First-principles data

Compound	Space group	Case	Theory	Remark	E_vac − EF [eV]
CoNi4	I4/m	(101) surface, 8.8 Å film	HSE06	-	4.08
Ni4IrSc5	P4/mmm, tetragonal	(101) surface, 9.2 Å thick layer	PBEsol	-	3.73
BiPr2O2	I4/mmm, tetragonal	(101) surface, 3.8 Å thick layer	r2SCAN	-	3.38
AgMgSr	-	(100)-cut slab, around 8 Å in thickness, indices relative to the ordered structure's axes, outermost Ag exchanged for Au	LDA	-	3.61
InMoO4	Cmmm, orthorhombic	(010) surface, 10.2 Å thick layer	vdW-DF-C09	-	4.56
Mn4CrNb5	P4/mmm, tetragonal	(101) surface, 11.9 Å thick layer	HSEsol	-	3.97
Pd3Eu	Pm-3m, cubic	(111) surface, 4.7 Å thick layer	HSEsol	-	3.68
ZnCu5Sc6	Cmmm, orthorhombic	(010) surface, 6.8 Å thick layer	r2SCAN	-	3.60
Al2CoIr	P4/mmm, tetragonal	(110) surface, 6.2 Å thick layer	r2SCAN	-	4.95
ZnCuRhLa	R3m, rhombohedral	(11-20) surface, 6.4 Å thick layer	PBEsol	-	3.66
CoNiAs	F-43m	(110) surface, 5.7 Å film	HSE06	doubtful	4.63
manganese disulphide (MnS2)	R-3m, rhombohedral	2D sheet, 4 ML	vdW-DF2	-	6.19
V4ZnC2S	P-6m2	(11-20) surface, 4.5 Å film	r2SCAN	-	4.52
GaPdSc	Pnma, orthorhombic	(001) surface, 3.7 Å thick layer	LDA	-	4.34
Ru3Nb2Ti	P-3m1, trigonal	(10-10) surface, 11.4 Å thick layer	r²SCAN+D3(BJ)	-	3.89
Co2Mn	Cmcm, orthorhombic	(001) surface, 5.8 Å thick layer	vdW-DF2	doubtful	5.36